Calculated properties

* Ti3MnB4 [Pmmm]: r2SCAN+DMFT at 600 K with a fixed double counting (remark: with mostly assumed scattering) paramagnet's electronic thermal conductivity at 600 K by DMFT 27.3 W/(m K)